First-principles data

H⁺ bound to O at the 180° (010) domain wall in orthorhombic Pca2_1 ZrO2, defect of charge +1 at the 3-coordinated O site (0.25, 0.75, 0.25) in paraelectric parent coordinates, one per 54 Å² of Pbca-like wall, tetragonal pattern inverted, polar layers unshifted, oxygen traversing the cation plane as the wall advances; PBEsol on r²SCAN+rVV10 geometries (remark: not checked against measurements); barrier to domain-wall motion in the defect-free reference, same wall area 0.650 eV
TiBr4 on Si-precovered (8.8 nm⁻²), Si-terminated C54-TiSi2(111), 1.36 nm² surface supercell; r²SCAN+rVV10//rev-vdW-DF2 (remark: the same calculation in rev-vdW-DF2 missed its lab check on clean surfaces); adsorbate binding energy (negative = attractive) -0.68 eV
bare TiN(100), reaction Hf(NMe2)4 → C8H23HfN4* + H* (by C-H scission, with the H going to the surface's N; Hf(NMe2)4 = tetrakis(dimethylamido)hafnium), 1.16 nm² cell; rev-vdW-DF2//r²SCAN+rVV10 (remark: not checked against measurements); reaction energy from the separated reactants to the adsorbed products -1.38 eV
Zn-Ti co-doped wurtzite Al0.67Sc0.33N with 4.17% Zn and 4.17% Ti on the cation sites, relaxed lattice parameters and positions (zero stress), one Al28Sc16Ti2Zn2N48 SQS, no configurational averaging; GGA-PBEsol; clamped static relative permittivity perpendicular to the c axis 10.46; c-axis static dielectric constant, strain-clamped 15.33
rock-salt zirconium nitride, Zr vacancy defect complexed with substitutional Ta on the Zr site, most stable configuration on the diffusion path; GGA-PBEsol (remark: a rival form or path lies close; not checked against measurements); relaxation volume ΔV_rel -6.0 Å^3
Y–Si co-doped polar o-phase HfO2 (Pca2_1) with Y on 6.25% and Si on 3.12% of cation sites, compensated by vacancies on 1.56% of O sites, stress-free, single Hf29Y2SiO63 special quasirandom structure, collective polarization reversal through the nonpolar tetragonal intermediate; r²SCAN+rVV10; anion switching displacement relative to the cations (mean) 0.492 Å; path-averaged effective charge of an anion -1.95 e
solid Ga(C5H10NOS)3 (C5H10NOS has SMILES CCN(CC)C(=O)[S-]), P-1 molecular solid, 2 f.u. in each primitive cell, hypothetical packing borrowed from the analogous indium compound; rev-vdW-DF2; volumetric mass density 1.452 g/cm³
magnesium oxide (MgO), substitutional S on the O site, net magnetization 0 μB (q = +4), 1 μB (q = +3); HSE (remark: one charge is never the lowest (negative U); an unsure charge correction); (+4/+3) transition level above the valence band 1.19 eV; (+4/+3) transition level below the conduction band 5.35 eV
amorphous SiO2 with 4.1 OH per nm², reaction Mo(CO)6 → Mo(CO)5* + CO at a full inhibitor layer of 1,3-dimethylimidazol-2-ylidene (bound by IMe + H* → C5H9N2*; 0.7 per nm²), 1.45 nm² cell; r²SCAN+rVV10 (remark: not checked against measurements; an unconfirmed saddle; one patch of a glass that a learned potential made; the slab has a lower form); saddle-point energy relative to the isolated reactants 0.47 eV; surface reaction barrier starting from the adsorbed state 1.13 eV; ΔE‡ shift of the TS level by the inhibitor (inhibited − uninhibited, best site on each) 0.10 eV
HfZrO4 [Pc], interstitial H next to interstitial O, polar orthorhombic phase, Hf and Zr in alternate (001) planes, charge 0, spin 1/2, about C1 symmetry, nucleus: O with 2 O at 2.05 to 2.30 Å, 2 Hf at 2.08 to 2.13 Å and 1 Zr at 2.23 Å, part of the defect and with the most spin; HSE (remark: this charge is never the stable one); ¹⁷O A-tensor eigenvalue of smallest magnitude 35.8 MHz; principal component of A(¹⁷O) with the second-largest magnitude 37.0 MHz; ¹⁷O principal hyperfine coupling constant (largest in magnitude) -237 MHz; A_iso^core(¹⁷O) 78.7 MHz
S-for-Si substitution at the (011) twin boundary of MnP-structure NiSi, number of solute atoms per unit GB area = 3.01 nm⁻²; LAK + Landauer transport (remark: the same calculation in r2SCAN missed its lab check on pure metals' clean boundaries; may not be converged); impurity-induced excess boundary resistance (resistance × area) 0.27 fΩ m²; resistance-area product 2.16 fΩ m²; mean electron reflection probability 54.7 %; specific Landauer conductance (per unit area) 0.2535 ×10¹⁵ S/m²
amorphous InGaZnO4 of low density (4.75 g/cm³), O atom (bonded to 2 Ga and 1 Zn; 3.91 Å from the defect) at an O vacancy holding one H (charge -1; as H on metal; the missing O was bonded to 1 Ga and 3 Zn; nearest metals Ga at 1.7 Å, Zn at 1.8 Å, Zn at 2.1 Å, Ga at 3.7 Å and In at 3.7 Å); r²SCAN (remark: not checked against measurements; a learned potential made the glass; it may ionize in a larger cell; metals trap two of the electrons, and in HSE06 such forms are almost never as stable as charge +1; without the cell's charged background, about 0.2 eV higher per unit of positive charge; with the core hole its sign may differ); O 1s binding energy shift in the initial-state approximation, relative to the O mean in the pristine film -0.15 eV; initial-state O 1s core-level binding energy shift relative to the same atom in the defect-free structure 0.12 eV
Sm-substituted m-phase ZrO2 (P21/c) with a Sm cation fraction of 12.5% and a compensating O-vacancy fraction of 3.12%, relaxed lattice parameters and positions (zero stress), one Zr28Sm4O62 SQS, no configurational averaging; HSE06 on r²SCAN+rVV10 geometries (remark: not checked against measurements; a more distorted form of the stress-free polar phase is lower; 4f levels left out); offset of the highest occupied level from that of the polar Pca2_1 phase, aligned at the anions -0.05 eV; conduction-band offset relative to the polar Pca21 phase (anion-aligned) 0.00 eV
gas-phase ligand-exchange reaction VOCl3 + AlH3 → VH(O)Cl2 + AlH2Cl; PBE0-D3(BJ)//ωB97X-D3(BJ) (remark: not checked against measurements); enthalpy change from reactants to products at 298 K -27.4 kJ/mol
gas-phase ligand-exchange reaction TaBr5 + Si2H6 → TaHBr4 + SiH3SiH2Br; ωB97X-D3(BJ); d(Ta-Br) for the reacting bond of reactant 1 2.46 Å; MBO of the reacting Ta–Br bond in reactant 1 1.15; net charge on the Ta atom in reactant 1 by Hirshfeld partitioning 0.48 e; bond distance d(Si–H) (reactant 2, reacting bond) 1.49 Å; Si–H Mayer bond order in the second reactant (reacting bond) 0.95; Hirshfeld stockholder charge on the Si atom where the second reactant reacts 0.2 e
isolated Zr⁰–Sn⁰ atom pair, lowest unrestricted SCF solution located; scalar-relativistic CCSD(T) (remark: unlike r2SCAN's); 2M_S at R = 2.2 Å 0.00; 2M_S at R = 2.4 Å 2
tantalum arsenide (TaAs) [I4_1md, No. 109], freestanding 0.8-nm-diameter nanowire oriented along the [100] direction, modeled as a periodic Ta5As5 cell of 10 atoms; RPBE on rescaled r²SCAN geometries (remark: not checked against measurements); E − E_bulk per atom at 0 K 0.701 eV/atom; excess energy per unit nominal surface area at 0 K 1.27 J/m^2
gas-phase protonolysis TS for In(CH3)3 + HCOOH → In(HCOO)(CH3)2 + CH4, singlet-state reaction; ωB97X-D3(BJ); breaking In–C bond length 2.34 Å; Mayer bond order for the In-C bond being cleaved 0.57; breaking H–O bond length 1.19 Å; Mayer bond order for the H-O bond being cleaved 0.51; incipient In–O bond distance 2.25 Å; Mayer's bond order for the nascent indium-oxygen bond 0.39
clean (0001) facet of Ru, reaction NiCp2 → C10H9Ni* + H* (by C-H scission; NiCp2 = bis(cyclopentadienyl)nickel), 1.01 nm² surface unit cell; rev-vdW-DF2//r²SCAN+rVV10 (remark: r2SCAN+rVV10 missed its lab check on barriers; crowded by its periodic images); saddle-point energy relative to the isolated reactants -3.64 eV
gaseous MgS, name: magnesium monosulfide; r²SCAN-D4//ωB97X-D3(BJ) (remark: not checked against measurements); ionization energy without geometry relaxation 7.75 eV; adiabatic ionisation potential (AIP) 7.65 eV; EA_vert 2.14 eV; AEA 2.21 eV; E(neutral) − E(anion) at the anion's equilibrium geometry 2.22 eV
initially bare anatase TiO2(101) surface at an adsorbed HBr coverage of 2.6 nm⁻², reaction HBr(g) → HBr(surface, split or whole), surface unit cell of 1.16 nm²; RPBE//r²SCAN+rVV10 (remark: not checked against measurements); cumulative average reaction energy up to this coverage, starting from zero -0.48 eV; interval-averaged reaction energy (coverage from 1.7/nm² to the current coverage) -0.46 eV
4H-LaInO3, fully optimized at 0 GPa; LDA (remark: not checked against measurements; the 4H hexagonal cell is probably only metastable; the 4H hexagonal cell's phonons weren't tested); total energy referenced to the perovskite polymorph 563.3 meV per formula unit
rs-GaN with 4.17 cation% Ca and 4.17 cation% Zr, relaxed lattice parameters and positions (zero stress), one Ga44Ca2Zr2N48 SQS, no configurational averaging; r²SCAN+rVV10; effective coordination of Ga atoms 5.9; average length of bonds to Ga 2.113 Å; effective coordination of Zr atoms 6.0; average length of bonds to Zr 2.193 Å; effective coordination of Ca atoms 6.0; average length of bonds to Ca 2.303 Å
excess oxygen atom in a-TiSi, in one cell, at the most stable site, with nearby atoms Ti 2.02, Ti 2.03, Ti 2.10, Ti 2.17, Ti 2.23 Å away, without zero-point energy; RPBE on rescaled r²SCAN geometries (remark: not checked against measurements; a site's energy may be too low, if the glass itself settled; a learned potential made the glass); incorporation energy per atom at the most stable site (triplet O2 gas reference) -3.27 eV
α-alumina [R-3c, No. 167], Ir interstitial, net spin moment: 0 μB for charge +3, 1 μB for charge +2, metastable defect configuration for charge +3; DD-r²SCAN (remark: the same atoms are lower as another defect; such values missed their lab check); vertical luminescence energy for conduction-band electron capture, initial defect charge +3 2.97 eV; optical ionization energy (vertical) for electron detrapping from charge +2 7.06 eV; vertical PL energy, valence band hole captured by the defect at q = +2 3.09 eV; vertical optical ionization energy, hole to the valence band, initial charge state +3 7.18 eV
aluminum (Al) [Fm-3m, No. 225], Ru_Al-H_i pair, 3.33 Å pair in a 108-site cell, 2 host atoms common to both first shells, H–Al coordination number 4; PBEsol on rescaled r²SCAN geometries (remark: not checked against measurements; takes r2SCAN's k-mesh correction, which is too large for this functional); binding energy of the complex (positive if association is favoured) 0.059 eV
zinc-blende SiGe [F-43m, No. 216], H interstitial complexed with a Si vacancy defect, an ordered alloy, charge -2, spin 1/2, about Cs symmetry, nucleus: Si with 4 Ge at 2.40 Å, 6.22 Å from the atom with the most spin, mean of 2 alike; DD-PBE0 on HSE06 geometries; spin density integrated over the atom's Voronoi cell 0.009 electrons
third intermediate in the aqueous cleavage of the Si-O bond of Si(OSiH3)3-OH (a cluster model of SiO2) by HF with HCl, 3 further explicit waters, etchant at 1 mol/L, its parts already together, associative path; at this point: adduct; B3LYP-D4/C-PCM; interatomic distance r(Si-O) for the bond to the departing group 1.707 Å; new Si–F bond length 1.690 Å; new bond–leaving group bond angle 89 degrees
gas-phase reaction Sc(OMe)3 + NH3 → Sc(NH2)(OMe)2 + MeOH; r²SCAN-D4//PBE0-D3(BJ) (remark: not checked against measurements); reaction enthalpy change, ΔH_rxn (298 K) 75.8 kJ/mol
hafnium oxide (HfO2) [Pca2_1, No. 29], substitutional Zr on the Hf site, most favourable atomic arrangement for each defect charge; HSE (remark: not checked against measurements); minimum principal component of the elastic dipole tensor for q = 0 (positive = expansive) 0.4 eV; intermediate eigenvalue of the elastic dipole tensor in charge state 0 (positive for lattice expansion) 0.5 eV; largest principal value of the elastic dipole tensor in charge state 0 (positive for lattice expansion) 0.7 eV
Ti [P63/mmc], randomly placed interstitial N atoms, 12.0 per 100 lattice sites; GGA-PBEsol; RMS atomic displacement from lattice sites 0.04 Å; largest principal strain against the perfect crystal at equal volume (in any cell, uncertain by up to 2 points) 0.4 %; mean number of titanium neighbours around an interstitial 6
gas-phase ion-pair formation e⁻ + BMe2(SMe) → BMe2⁺ + SMe⁻ + e⁻; r²SCAN-D4//ωB97X-D3(BJ) (remark: not checked against measurements); 0 K thermochemical threshold energy 8.76 eV